formula, space group, functional, modulus of elasticity in shear [GPa], Young's modulus [GPa]
TaRuB, Pmma, DFT-PBE, 147.6, 379
Zn3RuLi2, "P-3m1, #164", DFT (r2SCAN), 33, 88